DFT-HSE06 run on PdAuBi4 (010) (P2_1/c), 3.4-Å-thick slab finished: vacuum work function = 4.64 eV
DFT-r2SCAN run on Y2TiIrSi2 (P-4m2) finished: average volume per atom = 19.4 Å3/atom
GW (G0W0 from r²SCAN) run on BaAlSiF (100) (P4/nmm), 8.4-Å-thick slab finished: calculated minimum vertical band gap = 1.071 eV
DFT-HSE06 run on B4PAsSb2 (I-42m), neutral As antisite on the P site, 40-atom supercell finished: average outward breathing displacement of the defect's nearest neighbours = 0.088 Å, maximum atomic displacement in the host lattice = 0.088 Å
PET-OMat-S (machine-learned potential) run on PtCo2Cu2Al5 (C2/m) finished: formation enthalpy = -0.48 eV atom⁻¹
r²SCAN+rVV10 run on LaY3Ni8 (Cm) finished: DOS within ~0.4 eV of E_F = 0.622 states/eV per atom
LDA+SOC run on MgZrRhIn (F-43m) finished: average volume per atom = 17.1 Å3/atom
MS-PBEl run on Ti2MoNi (P4/mmm) finished: DOS within ~0.4 eV of E_F = 0.892 states/eV per atom
HISS run on ScIn3S6 (P2_1/m) (remark: doubtful) finished: average electron effective mass = 0.23 m0
DFT-PBEsol run on Fe3Ni5 (11-20) (R3m), 6.2-Å-thick slab finished: ⟨d_NN⟩ = 2.370 Å, slab thickness d between the centres of the outermost atoms = 5.070 Å, smallest interatomic separation = 2.327 Å
DFT-r2SCAN run on HfZrBi (110) (I4mm), 5.3-Å-thick slab finished: surface energy = 0.98 J/m²
r²SCAN+SOC run on SrHN (110) (I4mm), 10.6-Å-thick slab finished: surface energy = 0.27 J/m²
DFT-HSE06 run on LaPd4P2 (P4_2/mnm), neutral interstitial Pd, 28-site supercell, all Δμ = 0 relative to the elemental phases (remark: doubtful: it includes the strain energy of another functional's geometry) finished: formation energy E_f = 1.72 eV
DFT (LDA) run on CuRhF6 (R-3) finished: largest local spin magnetic moment μ_spin = 0.764 μ_B
optB86b-vdW run on CdZn2Se3 (I-4m2), neutral interstitial Zn, 30-site supercell, all Δμ = 0 relative to the elemental phases (remark: doubtful: it includes the strain energy of another functional's geometry) finished: formation energy E_f = 2.14 eV
DFT-r2SCAN run on ordered Rb0.5K0.5FeSe2 (C2), substitutional P on the Se site (5-fold site), on 1 of 16 sublattice sites finished: substitution energy E_sub = 1.88 eV
MACE-MPA-0 (machine-learned potential) run on ScInLa2Se6 (Pm) finished: Debye temperature from elastic constants = 186.0 K
optB86b-vdW run on Co3Cu (P-6m2), substitutional Al on the Co site (site 2 of 4), x_Al = 16.7% (remark: doubtful) finished: spin polarization around the Fermi energy = -30.11 %, total magnetic moment per cell = 5.194 μ_B
DFT-PBEsol run on Rb2RhCo2S4 (Fmmm), substitutional Fe on the Co site, on 1 of 8 sublattice sites finished: calculated HOMO-LUMO gap = 0.154 eV
DFT-r2SCAN run on Ba5CaMg4 (P4/mmm) finished: lattice constant a = 4.396 Å, unit-cell parameter c = 23.05 Å, density ρ = 3.071 g/cm^3, ⟨d_NN⟩ = 3.822 Å, smallest interatomic separation = 3.757 Å
DFT-r2SCAN run on CrP2 (C2/m), (100) surface, 14.1 Å film finished: vacuum work function = 4.67 eV
N12 run on ZrTa2 (Fd-3m), neutral Zr vacancy, 24-atom cell, Ta-rich (remark: doubtful: it includes the strain energy of another functional's geometry) finished: formation energy E_f = 5.14 eV
DFT-r2SCAN run on Fe3B4 (010) (Immm), 4.4-Å-thick slab finished: vacuum work function = 5.20 eV
MS0 run on Zr3PdPtNiAl3 (P-6) finished: average volume per atom = 17.0 Å3/atom